- ScBiO2I2 in P4mm: SevenNet-l3i5+D3(BJ) (machine-learned potential) shear modulus (Hill average) 14.70 GPa, Young's modulus (Hill average) 38.77 GPa, elastic constant C11 110.1 GPa, elastic constant C12 43.80 GPa, elastic constant C13 13.79 GPa, elastic constant C33 31.45 GPa
- GaPOS3 in P1, -2.4% uniaxial strain along [001]: r2SCAN calculated band gap 3.31 eV
- Al2 Mg1 O6 Si1 in R-3: PBEsol hole mass (harmonic mean over directions) 1.935 m_e, shear modulus (Hill average) 135.2 GPa, Young's modulus (Hill average) 330.0 GPa, elastic constant C11 415.6 GPa, elastic constant C12 113.0 GPa
- RuGe2Al6 in P-62m: HSEsol volume 16.1 Å³/atom
- Bi1 Li1 S1 Se1 in R3m: PBEsol elastic Debye temperature 240.6 K
- Si5 Ti3 in P-62m: MACE-MPA-0 (machine-learned potential) energy of formation -0.43 eV/atom
- Co1 In1 Sn4 in P4/mmm: LDA volume 23.3 Å³/atom
- Te3SeO8 in Ama2: HSE06+D3(BJ) (remark: doubtful) hole mass (harmonic mean over directions) 1.231 m_e